Simulation summary

At the RPBE//r²SCAN+rVV10 level, the reaction O-B(OMe)2* + H2O → O-B(OH)(OMe)* + MeOH (co-reactant's ligand exchange; following O-H* + B(OMe)3 → O-B(OMe)2* + MeOH; the grafted B is bonded to one O of the surface) on hydroxylated α-cristobalite SiO$_{2}$(101) (single silanols, 4.9 OH/nm²) (1.63 nm² cell) (remark: not checked against measurements) shows an adsorption energy before reaction (negative if bound) of -0.38 eV, a reaction energy (from the separated reactants to the separated products) of 0.09 eV, a reaction energy (from the separated reactants to the separated products, at the best site found) of -0.08 eV, a reaction energy (from the separated reactants to the adsorbed products, before desorption) of -0.17 eV and a desorption energy of the gaseous product of 0.26 eV.